Relaxed structures from a DFT study of the aqueous cleavage of the Si-Si bond of Si(SiH3)(OH)2-SiH3 (a cluster model of silicon) by HF; no further explicit waters

They can include metastable forms and fragments. Learned potentials proposed many of the starting structures.

The reactants' complex (1 F, 9 H, 2 O and 3 Si atoms, singlet), relaxed in B3LYP-D4 in a continuum of water:
15
pbc="F F F"
O 0.684 1.093 0.942
Si 0.26 -0.371 0.219
O 1.474 -1.484 0.413
Si -1.589 -1.302 1.332
Si -0.063 0.197 -2.043
F 1.403 3.245 -0.12
H 0.764 1.145 1.909
H 1.128 2.409 0.299
H -1.261 -1.531 2.764
H -2.745 -0.373 1.242
H -1.959 -2.597 0.703
H -1.08 1.274 -2.16
H 1.214 0.665 -2.645
H -0.537 -1 -2.784
H 2.308 -1.371 -0.07

The products' complex (1 F, 9 H, 2 O and 3 Si atoms, singlet), relaxed in B3LYP-D4 in a continuum of water:
15
pbc="F F F"
O 1.256 -2.88 -0.135
Si 0.795 -1.317 -0.005
O 2.152 -0.59 0.542
Si -0.113 -0.407 -1.962
Si -1.131 2.044 1.469
F -0.335 -1.219 1.163
H 0.644 -3.533 -0.509
H -2.021 1.311 0.538
H 0.784 -0.733 -3.099
H -1.455 -0.994 -2.207
H -0.231 1.066 -1.832
H -1.31 1.53 2.848
H 0.281 1.864 1.05
H -1.465 3.49 1.434
H 2.149 0.366 0.706
